Calculations on the (101) surface plane of AlPd4Sc5 (P4/mmm) (slab thickness = 9.7 Å) with DFT (r2SCAN) yield a mean NN distance of 2.746 Å, a slab thickness between the outermost nuclei of 9.063 Å and a minimum interatomic distance of 2.659 Å.
With DFT-PBEsol, we obtain for the (11-20) surface of Pd3Au2In2Sn (R3m) (8.8 Å film) a mean NN distance of 2.658 Å, a slab thickness between the outermost nuclei of 7.950 Å and a minimum interatomic distance of 2.572 Å.
Calculations on the (110) surface plane of Ga2MoTi3 (P4/mmm) (slab thickness = 4.5 Å) with DFT (r2SCAN) yield a mean NN distance of 2.677 Å, a slab thickness between the outermost nuclei of 2.711 Å and a minimum interatomic distance of 2.591 Å.
With DFT (r2SCAN), we obtain for the (100) surface of AuAsTe (C2/m) (17.2 Å film) a mean NN distance of 2.537 Å, a slab thickness between the outermost nuclei of 16.01 Å and a minimum interatomic distance of 2.447 Å.
With DFT-PBEsol, we obtain for the (010) surface plane of AlAu4Pd (Amm2) (slab thickness = 4.0 Å) a mean NN distance of 2.657 Å, a slab thickness between the outermost nuclei of 2.699 Å and a minimum interatomic distance of 2.589 Å.
With DFT (r2SCAN), we obtain for the (10-10) surface plane of Zr2N (P-3m1) (slab thickness = 8.5 Å) a mean NN distance of 2.217 Å, a slab thickness between the outermost nuclei of 7.146 Å and a minimum interatomic distance of 2.129 Å.
With DFT-PBEsol, we obtain for a (100) film of Au5Ni (~13 Å thick ({100} of the parent tetragonal lattice), outermost Au replaced by Cu) a mean NN distance of 2.580 Å, a thickness excluding van der Waals radii of 10.92 Å and a nearest-neighbour separation between a substitutional atom and the host film of 2.459 Å.
With DFT (r2SCAN), we obtain for the (100) surface plane of Sn2Cu (Pnma) (slab thickness = 10.7 Å) a mean NN distance of 2.653 Å, a slab thickness between the outermost nuclei of 9.934 Å and a minimum interatomic distance of 2.564 Å.
Calculations on the (10-10) surface plane of hexagonal Laves phase V2Zr (slab thickness = 4.5 Å) with DFT (r2SCAN) yield a mean NN distance of 2.549 Å, a slab thickness between the outermost nuclei of 2.934 Å and a minimum interatomic distance of 2.367 Å.
Calculations on the (001) surface of VAl12 (Im-3) (7.5 Å film) with DFT (r2SCAN) yield a mean NN distance of 2.674 Å, a slab thickness between the outermost nuclei of 6.243 Å and a minimum interatomic distance of 2.640 Å.
With r2SCAN+D3(BJ), we obtain for a sheet of SnIrS4 (C2/m) (1L nanosheet) a mean NN distance of 2.391 Å, a thickness excluding van der Waals radii of 2.768 Å, a cell parameter a of 3.567 Å and a unit-cell parameter b of 6.265 Å.
Calculations on the (100) surface plane of Zn4AgNi (C2/m) (slab thickness = 4.3 Å) with DFT (r2SCAN) yield a mean NN distance of 2.479 Å, a slab thickness between the outermost nuclei of 2.721 Å and a minimum interatomic distance of 2.432 Å.
Calculations on the (110) surface of MgCd2Te3 (Cmc21) (9.0 Å film) with hybrid DFT (HSE06) yield a mean NN distance of 2.759 Å, a slab thickness between the outermost nuclei of 8.487 Å and a minimum interatomic distance of 2.719 Å.
Calculations on the (11-20) surface plane of CuNiIrBa (R3m) (slab thickness = 4.2 Å) with DFT-PBEsol yield a mean NN distance of 2.501 Å, a slab thickness between the outermost nuclei of 2.415 Å and a minimum interatomic distance of 2.285 Å.
Calculations on the (001) surface of IrBiSe (P213) (6.3 Å film) with hybrid DFT (HSE06) yield a mean NN distance of 2.497 Å, a slab thickness between the outermost nuclei of 4.808 Å and a minimum interatomic distance of 2.405 Å.
With DFT-PBEsol, we obtain for a (110) film of IrTaTi2 (approximately 9 Å thick, with Rh on the outermost Ir sites) a mean NN distance of 2.620 Å, a thickness excluding van der Waals radii of 6.625 Å and a nearest-neighbour separation between a substitutional atom and the host film of 2.531 Å.
With DFT (r2SCAN), we obtain for the (010) surface plane of Rh3Ir7 (C2/m) (slab thickness = 3.8 Å) a mean NN distance of 2.560 Å, a slab thickness between the outermost nuclei of 2.304 Å and a minimum interatomic distance of 2.534 Å.
Calculations on the (100) surface plane of RuSbP (Pmn2_1) (slab thickness = 12.1 Å) with DFT-PBEsol yield a mean NN distance of 2.392 Å, a slab thickness between the outermost nuclei of 10.85 Å and a minimum interatomic distance of 2.237 Å.
With DFT-PBEsol, we obtain for a (100) film of Mn2Pt5Zn (about 8 Å thick ({110} on the underlying cubic axes), with V for the outermost Mn) a mean NN distance of 2.543 Å, a thickness excluding van der Waals radii of 7.229 Å and a nearest-neighbour separation between a substitutional atom and the host film of 2.453 Å.
Calculations on the (001) surface plane of V2TaN (C2/m) (slab thickness = 11.2 Å) with DFT (r2SCAN) (remark: doubtful) yield a mean NN distance of 1.996 Å, a slab thickness between the outermost nuclei of 10.53 Å and a minimum interatomic distance of 1.890 Å.
With DFT-PBEsol, we obtain for the (0001) surface plane of Mg3Ba (P6_3/mmc) (slab thickness = 5.4 Å) a mean NN distance of 3.209 Å, a slab thickness between the outermost nuclei of 3.255 Å and a minimum interatomic distance of 3.110 Å.
Calculations on the (100) surface plane of ordered Mg0.2Hg0.8Se (I-4m2) (slab thickness = 8.7 Å) with DFT (r2SCAN) yield a mean NN distance of 2.582 Å, a slab thickness between the outermost nuclei of 7.119 Å and a minimum interatomic distance of 2.522 Å.
Calculations on the (100) surface plane of Fe2Na2OSe2 (I4/mmm) (slab thickness = 8.0 Å) with DFT-PBEsol yield a mean NN distance of 2.305 Å, a slab thickness between the outermost nuclei of 6.265 Å and a minimum interatomic distance of 1.976 Å.
With hybrid DFT (HSE06), we obtain for the (010) surface plane of SrLiAs (Pnma) (slab thickness = 4.5 Å) a mean NN distance of 2.752 Å, a slab thickness between the outermost nuclei of 2.732 Å and a minimum interatomic distance of 2.694 Å.
Calculations on the (11-20) surface of WMoSi2C4 (P3m1) (7.7 Å film) with DFT (r2SCAN) yield a mean NN distance of 1.882 Å, a slab thickness between the outermost nuclei of 6.632 Å and a minimum interatomic distance of 1.761 Å.
Calculations on the (100) surface of Ta2Co (I4/mcm) (6.1 Å film) with DFT (r2SCAN) yield a mean NN distance of 2.470 Å, a slab thickness between the outermost nuclei of 4.524 Å and a minimum interatomic distance of 2.397 Å.
Calculations on the (010) surface plane of Ti6O (Cmmm) (slab thickness = 12.2 Å) with DFT (r2SCAN) yield a mean NN distance of 2.183 Å, a slab thickness between the outermost nuclei of 10.84 Å and a minimum interatomic distance of 2.006 Å.
With DFT (r2SCAN), we obtain for the (11-20) surface plane of LuLaO3 (P3m1) (slab thickness = 5.6 Å) a mean NN distance of 2.180 Å, a slab thickness between the outermost nuclei of 4.565 Å and a minimum interatomic distance of 2.006 Å.
With DFT (r2SCAN), we obtain for the (101) surface plane of Cu4Ta5Ge4 (I4/m) (slab thickness = 10.3 Å) a mean NN distance of 2.471 Å, a slab thickness between the outermost nuclei of 9.039 Å and a minimum interatomic distance of 2.326 Å.
Calculations on the (100) surface of Au3Al2 (Pnma) (6.0 Å film) with DFT (r2SCAN) yield a mean NN distance of 2.508 Å, a slab thickness between the outermost nuclei of 4.493 Å and a minimum interatomic distance of 2.474 Å.
Calculations on a sheet of BiSbTe3 (R3m) (2-layer stack) with r2SCAN+D3(BJ) yield a mean NN distance of 3.056 Å, a thickness excluding van der Waals radii of 17.88 Å and a mean interlayer spacing ⟨d⟩ of 10.43 Å.
Calculations on the (010) surface plane of Sn2Au3 (Fdd2) (slab thickness = 3.5 Å) with DFT (r2SCAN) yield a mean NN distance of 2.695 Å, a slab thickness between the outermost nuclei of 2.571 Å and a minimum interatomic distance of 2.679 Å.